DFT results

According to GGA-PBE, a MoTi(110) slab (C2/m, #12) (3.9 Å slab) (remark: doubtful: it includes the strain energy of another functional's geometry) has a specific surface energy of 2.16 J m⁻².
At the r2SCAN meta-GGA level, a C6NbTa5(100) slab (C2/m, #12) (4.7 Å slab) (remark: doubtful: it includes the strain energy of another functional's geometry) shows a specific surface energy of 3.62 J m⁻².
At the GGA-PBEsol level, the (110) surface of L10 CoPt (P4/mmm) (5.6 Å film) shows a specific surface energy of 2.65 J m⁻².
According to SevenNet-0 (machine-learned potential), a CNTaTi(11-20) slab (R3m, #160) (9.2 Å slab) has a specific surface energy of 2.42 J m⁻².
At the PET-MAD-S 1.6 (machine-learned potential) level, a rhombohedral germanium telluride(11-20) slab (12.7 Å slab) shows a specific surface energy of 0.31 J m⁻².
According to GGA-PBEsol, a Fe2SeTe(11-20) slab (P-6m2, #187) (7.8 Å slab) has a specific surface energy of 0.79 J m⁻².
According to DFT-LDA, the (0001) surface of β-Ge3N4 (P63/m) (7.7 Å film) (remark: doubtful: it includes the strain energy of another functional's geometry) has a specific surface energy of 2.37 J m⁻².
At the PET-OMat-S (machine-learned potential) level, a Pb4S2SeTe(100) slab (C2/m, #12) (21.1 Å slab) shows a specific surface energy of 0.39 J m⁻².